Computed values

α-Al2O3 (space group R-3c), Ge on Al's site, charge -3, Ge relaxed off the site, no free-carrier scattering, 1e20 defects/cm³, averaged over directions; HSE06 (partly with r2SCAN force constants) + T-matrix and Boltzmann transport (remark: the same calculation in r2SCAN missed its lab check on dopants that give free carriers; the defect's scattering is probably a little low; may not be converged in the phonon mesh); κ_L (300 K, defect IFC perturbation only): 23.0 W/(m K)
polar orthorhombic (Pca21) HfO2 with W on 6.25% of the cation sites and compensating vacancies on 3.12% of the cation sites, stress-free, one quasi-random Hf29W2O64 cell, single domain, axis 1 the long one and 3 along the polarization as counted from fluorite; LDA (remark: not checked against measurements); elastic stiffness coefficient c11 (Voigt notation): 390 GPa; elastic stiffness coefficient c22 (Voigt notation): 379 GPa; elastic stiffness coefficient c33 (Voigt notation): 364 GPa; elastic stiffness coefficient c23 (Voigt notation): 129 GPa; elastic stiffness coefficient c13 (Voigt notation): 121 GPa; elastic stiffness coefficient c12 (Voigt notation): 157 GPa
amorphous InGaZnO_x (In/Ga/Zn molar ratio 2/1/1), In atom (neighbours O at 2.10, 2.13, 2.17, 2.17 and 2.19 Å; nearest metal In at 3.16 Å; 2.13 Å from the defect) at an O vacancy (charge +1; the missing O was bonded to 3 In; nearest metals In at 1.8 Å, In at 2.1 Å, In at 2.3 Å, In at 3.1 Å and Ga at 3.3 Å); r2SCAN (remark: not checked against measurements; a learned potential made the glass; it may ionize in a larger cell; this method's Ga and In couplings were 30 to 70% too small in two measured radicals; the isotropic part lacks core polarization; this form is never the stable one in HSE06); ¹¹⁵In Fermi contact hyperfine coupling: 658 MHz; principal ¹¹⁵In hyperfine coupling constant of least magnitude: 633 MHz; ¹¹⁵In hyperfine interaction along the principal axis of second-strongest coupling: 635 MHz; ¹¹⁵In A-tensor principal value (largest by absolute value): 706 MHz
asymmetric Σ33 CSL boundary in bcc Mo with interstitial O, planes (2̄ 1̄3 5)/(3̄ 3̄ 2), misorientation 33.6°, rank 28 among 90 sites, lowest MLIP energy first, solute density 0.72 nm⁻²; r2SCAN (remark: not checked against measurements); segregation energy vs. lowest-energy bulk site in Mo (E_seg < 0: bound): -2.07 eV
wurtzite AlN (space group P63mc), vacancy of Al next to a vacancy of N, charge +1, spin 1/2, about C1 symmetry, nucleus: Al with 4 N at 1.86 to 1.89 Å, 1.86 Å from the atom with the most spin; HSE06 (remark: the isotropic part lacks core polarization); isotropic hyperfine parameter a for ²⁷Al: -29.1 MHz; axial hyperfine coupling constant b of ²⁷Al with A∥ = a + 2b: 1.44 MHz
oxidation of the silicon model compound SiH(SiH₃)₂–H at the Si–H bond with HO₂⁻ in water, 1 further explicit water, etchant at 1 mol/L, multistep oxidation; LC-ωPBE-D3(BJ)/SMD//B3LYP-D4 (remark: this method missed its lab check; the change with temperature is unreliable; with so few waters the separated reactants lie too high, so the etchant seems too reactive); decadic logarithm of the Eyring–Polanyi rate per bond in s⁻¹ at 80 °C with etchant at 1 mol dm⁻³: -2.5
(0001)-oriented β-Si₃N₄ with surface concentrations of 6.0 × 10¹⁴ NH₂/cm² and 6.0 × 10¹⁴ NH/cm², Ti atom (bonded to 4 O, and to N of the surface) of intact adsorbed Ti(OiPr)4, surface coverage 0.67 nm⁻²; HSE06 ΔSCF on r2SCAN+rVV10 geometries (remark: not checked against measurements; less sure, as electrons probably drifted into a level that the hole pulls down; less sure for a transition metal in a compound); core-level Ti 2p3/2 binding-energy shift (relative to Ti bonded to 4 O in gaseous Ti(OiPr)4): -1.09 eV
gas-phase reaction SiHMe(OEt)2 + NH3 → SiHMe(NH2)(OEt) + EtOH; transition-state theory on CCSD(T)//PBE0-D3(BJ) (remark: not checked against measurements; the barrier from the reactants' complex may be much higher); log10(k′/s⁻¹), with k′ the pseudo-first-order rate constant at 100 Pa co-reactant and 200 °C: -11.8; log10(k′/s⁻¹), with k′ the pseudo-first-order rate constant at 100 Pa co-reactant and 300 °C: -9.4; log10(k′/s⁻¹), with k′ the pseudo-first-order rate constant at 100 Pa co-reactant and 400 °C: -7.7
N₂_i molecule in a-In-Ga-Zn-O at an In:Ga:Zn atomic ratio of 2:2:1, E_F at the CBM, relative to N₂ gas; HSE06 (relaxed in HSE06) (remark: a learned potential made the glass; not checked against measurements; without dispersion); std. dev. of E_form over sites bordering voids at charge 0: 0.54 eV
reaction RuCp(CO)* → Ru(CO)* + (Cp)* on Ru(10-11); rev-vdW-DF2 (remark: this method missed its lab check; DFT didn't follow the whole path); activation energy from the adsorbed reactant: 1.09 eV
4H-silicon carbide, P-vacancy pair (P_Si–V_C), 4H polytype, charge 0, spin 1/2, on the quasi-cubic site of C and the quasi-cubic site of Si, about Cs symmetry, nucleus: P with 3 C at 1.85 to 1.86 Å, part of the defect, 3.13 Å from the atom with the most spin; PBEsol on HSE06 geometries; local spin population from Voronoi analysis: 0.031 electrons
rutile germanium oxide (space group #136), F-N pair (F_O–N_O), ground-state configuration in each charge state; HSE06 (remark: the supercell may bias an open shell's anisotropy; not checked against measurements); lowest principal value of the defect elastic dipole, q = +1, Fermi energy at the valence-band maximum (expansion positive): -1.5 eV; elastic dipole tensor, middle principal component, q = +1, E_F at VBM, positive if the defect expands the lattice: 7.8 eV; highest elastic dipole principal value for the defect with charge +1, Fermi level at the top of the valence band (expansion positive): 12.5 eV
gas-phase dissociation TiCpCl → TiCl + Cp; ωB97M-V//ωB97X-D3(BJ) (remark: not checked against measurements); bond dissociation energy D_0: 4.59 eV
polar orthorhombic (Pca21) HfO₂ with In on 6.25% of the cation sites and Ta on 6.25% of the cation sites, fully relaxed, single Hf₂₈In₂Ta₂O₆₄ SQS; r2SCAN+rVV10 (remark: not checked against measurements); cell length a: 5.232 Å; unit-cell parameter b: 5.013 Å; c: 5.045 Å
B2 adsorbed on the Ir(211) surface; RPBE//rev-vdW-DF2 (remark: the same calculation in rev-vdW-DF2 missed its lab check); formation energy with BH₃(g) and H₂(g) as reference states: -2.66 eV
Al,Y-codoped polar orthorhombic (Pca2_1) ZrO₂ with Al on 3.12% and Y on 3.12% of the cation sites and compensating vacancies on 1.56% of the O sites, fully relaxed, one Zr₃₀AlYO₆₃ SQS, uniform shift-across (SA) switching path through Pbcm, O passing through the cation planes; LDA (remark: not checked against measurements); ferroelectric switching barrier: 115.8 meV per formula unit; energy difference between the reversed and initial states at fixed dopant positions: -0.1 meV per formula unit; P_s along c (ΔP/2): 69.4 μC cm⁻²
Heusler Ni₂NbGa (space group #225), structure optimized with r2SCAN; r2SCAN + Boltzmann transport with a constant mean free path (remark: this method missed its lab check; the lattice has imaginary phonons at 295 K in one or more functionals); ordinary R_H at 295 K (low-field limit, negative if electron-like): 3.00 ×10⁻¹⁰ m³/C
Mo₃Al (space group #223), randomly placed Al atoms on Mo sites, c = 6.2/100 per lattice site, or 8% relative to Mo sites only; PBEsol; ρ_calc: 8.33 g/cm³; volume dilatation referred to a perfect lattice of as many sites (uncertain by no less than 0.5 percentage points): 0.4 %
aqueous conversion of [TiOCl3(H2O)2]⁻ (octahedral, singlet) to [TiOCl3(H2O)]⁻ (square pyramidal, singlet), liquid water as the balancing species; ωB97M-V/SMD//B3LYP-D4 with 12 explicit outer waters and a learned potential's vibrations (remark: not checked against measurements; unsure by about 10 kJ/mol); standard Gibbs free energy change at 25 °C: 13.0 kJ mol⁻¹
CH₃NCH* dissociation into CH₃N* and CH* on the Al/Sc-terminated Al₃Sc(111) surface; harmonic transition-state theory on optB88-vdW//rev-vdW-DF2 (remark: the same calculation in rev-vdW-DF2 missed its lab check on barriers); log10 of the rate constant of the forward reaction in s⁻¹ at 200 °C: 6.0; log10 of the rate constant of the forward reaction in s⁻¹ at 300 °C: 7.3; log10 of the rate constant of the forward reaction in s⁻¹ at 400 °C: 8.2; log10(k_rev/s⁻¹) at 300 °C, per site at unit coverages: 0.2
bare NiAl(110) surface, surface Al atom (bonded to 6 Ni and 2 Al, and to 2 F and N of the adsorbate; 0.4 Å above the adsorbate-free surface's top heavy atom) beside reacted NF3 (split into N (on Al and Ni) and 3 × F (on Al)), surface coverage 1.08 nm⁻²; r2SCAN+rVV10 (remark: other products may be lower); smallest bonded Al–Ni distance: 2.62 Å; largest bonded Al–Ni distance: 2.84 Å; shortest Al–Al bond length: 2.88 Å; maximum bond distance r_max(Al–Al): 2.92 Å; Al(surface)-F(adsorbate) bond distance: 1.83 Å; Al(surface)-N(adsorbate) bond distance: 1.91 Å
GaN:Lu (50 cat%), layered hexagonal structure with the layers fixed flat, fully relaxed, single Ga₂₄Lu₂₄N₄₈ SQS; LDA (remark: not checked against measurements); cell length a: 3.582 Å; c: 4.622 Å
monoclinic hafnium dioxide (space group #14), Hf-site Cu (Cu_Hf); r2SCAN with HSE06 band edges (remark: a further charge may be stable; this method missed its lab check); lowest value of q among the stable charge states: -3 e
amorphous InGaZnO4 of low density (4.75 g/cm³), O atom (bonded to 1 Ga and 2 Zn; 3.64 Å from the defect) at interstitial H (charge -1; as a hydroxyl; nearest metals Zn at 2.5 Å, In at 2.9 Å, Ga at 3.3 Å, Ga at 3.4 Å and Zn at 3.6 Å); r2SCAN (remark: not checked against measurements; a learned potential made the glass; it may ionize in a larger cell; metals trap two of the electrons, and in HSE06 such forms are almost never as stable as charge +1; without the cell's charged background, about 0.2 eV higher per unit of positive charge; with the core hole its sign may differ); O 1s binding energy shift without final-state effects, relative to the O average in the defect-free film: -0.13 eV; O 1s binding energy shift without final-state effects, relative to the same atom in the absence of the defect: 0.07 eV
zirconium orthosilicate (space group #141), vacancy-vacancy pair (V_O–V_Si), ground-state configuration in each charge state; r2SCAN (remark: the supercell may bias an open shell's anisotropy; not checked against measurements); lowest principal value of the defect elastic dipole, q = -3, Fermi energy at the valence-band maximum (expansion positive): 9.7 eV; elastic dipole tensor, middle principal component, q = -3, E_F at VBM, positive if the defect expands the lattice: 10.3 eV; highest elastic dipole principal value for the defect with charge -3, Fermi level at the top of the valence band (expansion positive): 19.9 eV
the aqueous cleavage of the Ge-Si bond of GeH2(SiH3)-SiH3 (a cluster model of SiGe) by NH3, 3 further explicit waters, etchant at 1 mol/L, direct path with no adduct; PBE0-D3(BJ)/SMD//B3LYP-D4 (remark: this method missed its lab check; ωB97M-V's barriers for Ge and SiGe are far above those from measured etch rates); Δ‡G at 25 °C (greatest increase from the reactants or any preceding local minimum): 168.6 kJ mol⁻¹; decadic logarithm of the Eyring–Polanyi rate per bond in s⁻¹ at 25 °C with etchant at 1 mol dm⁻³: -16.7
Si(001) 2×1 surface without co-adsorbates, reaction SiH2Cl* → SiHCl* + H* (decomposition of an adsorbed fragment; the group's H moves to a surface Si atom that is three or more bonds from its site, and its Si atom bonds to a surface Si atom that is two bonds from its site) at the two atoms of one dimer (Ge-SiH2Cl and Ge-Cl), cell cross-section 2.36 nm² parallel to the surface; rev-vdW-DF2//r2SCAN+rVV10 (remark: r2SCAN+rVV10 missed its lab check on barriers; a lower path may exist; other bonds change too); forward reaction barrier, E_a,fwd: 1.43 eV; reverse activation energy: 2.22 eV
wurtzite AlN with B replacing Al at the 180° domain wall on (213̄0), IDB* kinked at intervals of 2½ cells, wall step carried by those kinks, +4% equibiaxial strain normal to P, charge 0, areal defect density on the wall of 1 per 83 Å²; r2SCAN+rVV10 (remark: not checked against measurements); binding energy between defect and domain wall, E_b > 0 for attraction: 0.208 eV; unsigned energy difference of the defect between the two domains: 0.000 eV
gas-phase dissociative electron attachment e⁻ + nPrOH → CH2CH2OH⁻ + CH3, parent molecule: 1-propanol; CCSD(T)//ωB97X-D3(BJ) (remark: not checked against measurements); thermochemical reaction threshold ΔE(0 K): 3.13 eV
unsupported 5-cation-layer ZrO₂ (1̄11) slab cleaved from the monoclinic P21/c phase, each face losing 2 O per 44 Å² and gaining 2 F for every O lost; r2SCAN on r2SCAN+rVV10 geometries (remark: not checked against measurements); surface energy per unit area (mean of both faces, relative to the crystal and free HF and H2O at 0 K): -0.34 J m⁻²; relative energy ΔE with the bulk m-phase (P21/c) and isolated HF and H₂O at 0 K as reference states: -94.0 meV per cation; ΔE_rxn per O exchanged for 2 F (clean-slab reference, HF consumed, H₂O formed, negative if favored): -2.049 eV; absolute vacuum-level difference between the two surfaces: 0.79 eV
bare Pt(111) surface, one impact of a neutral 14.3 eV Xe atom, θ_i = 45° from the normal, impact parameters b_1 = 1.37 Å and b_2 = 0.74 Å (both top-layer Pt), T_s = 0 K; r2SCAN molecular dynamics (remark: not checked against measurements; one trajectory, not a mean); Xe kinetic energy after reflection: 8.66 eV; retained energy fraction of reflected Xe: 60.6 %; angle of emergence of the backscattered Xe from the normal: 63 °; Xe scattering angle on reflection (0 = undeflected): 73 °
bare Cu(111) surface, TiBr4 adsorbed, cell footprint 0.88 nm²; optB88-vdW//r2SCAN+rVV10 (remark: not checked against measurements); energy change on adsorption of the intact molecule (negative if bound): -1.33 eV